Simulation summary

compound; system; method; remark; result
gaseous RuO3F; name: fluorotrioxoruthenium; ωB97M-V//ωB97X-D3(BJ); "not checked against measurements; unsure, as CCSD(T) disagrees; the double hybrid and the other functionals disagree"; "vertical ionization energy 10.99 eV; adiabatic ionisation energy 10.62 eV; anion vertical detachment energy 4.02 eV"
gaseous TaBr4; name: tantalum tetrabromide; PBE0-D3(BJ)//ωB97X-D3(BJ); not checked against measurements; "vertical ionization energy 7.18 eV; adiabatic ionisation energy 6.88 eV; E(neutral) − E(anion) with both at the neutral equilibrium geometry 1.83 eV; adiabatic electron affinity (AEA) 2.06 eV; anion vertical detachment energy 2.39 eV"
gaseous WCp(CO)(NO); name: carbonyl(cyclopentadienyl)(nitrosyl)tungsten; PBE0-D3(BJ)//ωB97X-D3(BJ); "not checked against measurements; the double hybrid and the other functionals disagree; a ground state's spin is unsure"; "vertical ionization energy 7.18 eV; adiabatic ionisation energy 7.05 eV"
gaseous MoO(NMe2)2; name: bis(dimethylamido)oxomolybdenum; B2GP-PLYP-D3(BJ)//ωB97X-D3(BJ); "not checked against measurements; spin-contaminated"; vertical ionization energy 6.18 eV
gaseous V(SH)3; name: tris(sulfanyl)vanadium; PBE0-D3(BJ)//ωB97X-D3(BJ); not checked against measurements; "vertical ionization energy 8.66 eV; adiabatic ionisation energy 8.26 eV; E(neutral) − E(anion) with both at the neutral equilibrium geometry 1.95 eV; adiabatic electron affinity (AEA) 2.40 eV; anion vertical detachment energy 2.79 eV"
gaseous PH2Br; name: bromophosphine; ωB97M-V//ωB97X-D3(BJ); -; vertical ionization energy 9.95 eV
gaseous AsH2(OtBu); name: (tert-butoxy)arsine; B2GP-PLYP-D3(BJ)//ωB97X-D3(BJ); not checked against measurements; vertical ionization energy 9.60 eV
gaseous Zr(tBu)Cl3; name: (tert-butyl)trichlorozirconium; B2GP-PLYP-D3(BJ)//ωB97X-D3(BJ); not checked against measurements; "vertical ionization energy 8.87 eV; adiabatic ionisation energy 8.13 eV; E(neutral) − E(anion) with both at the neutral equilibrium geometry 0.51 eV; adiabatic electron affinity (AEA) 1.07 eV; anion vertical detachment energy 1.59 eV"